Calculated properties

diamond cubic Si, sulfur–oxygen defect pair (S_Si–Oᵢ), charge +2, Cs symmetry, atom: the defect's O, with 2 Si as neighbours by r2SCAN meta-GGA => bond angle θ(Si-O-Si) 152 deg